the reaction Hhfac* → hfac* + H* on Ir(211), Hhfac: hexafluoroacetylacetone (enol), hfac: hexafluoroacetylacetonate / rev-vdW-DF2 / d(O–H) at the transition state for the bond being cleaved: 1.47 Å / transition-state imaginary-mode wavenumber with immobile slab atoms, sign dropped: 932 1/cm / transition-state net Bader charge of the adsorbate: -0.90 e / zero-point energy correction to the forward activation energy: -0.20 eV
HCOOH* → HCOO* + H* on Mo(110) precovered with 7.1 F/nm², in-plane cell area 1.12 nm² / rev-vdW-DF2 (remark: the layer rearranges into a higher form than its reference, and a lower one may exist; further bonds break past the saddle) / d(O–H) at the transition state for the bond being cleaved: 1.25 Å / transition-state imaginary-mode wavenumber with immobile slab atoms, sign dropped: 1341 1/cm / transition-state net Bader charge of the adsorbate: -1.15 e / zero-point energy correction to the forward activation energy: -0.20 eV